r²SCAN+rVV10 run on In2MoS2 (space group P3m1) finished: atomic volume = 21.2 Å^3/atom
r²SCAN+rVV10, quasi-harmonic to first order run on tetragonal NaTlTe (space group P4/nmm) finished: direction-averaged linear expansion coefficient αL(300 K) computed with the r2SCAN functional = 31.4 ppm/°C, thermodynamic Grüneisen parameter at 300 K calculated using r²SCAN with van der Waals interactions = 1.6, constant-volume thermal pressure coefficient at 300 K from the r2SCAN functional = 2.03 MPa/K
DFT-r2SCAN run on tetragonal ThPd2 (space group I4/mmm) finished: computed bandgap energy = 0.00 eV
DFT-HSE06 run on rhombohedral Na3PO3Se (space group R3c) finished: computed bandgap energy = 5.02 eV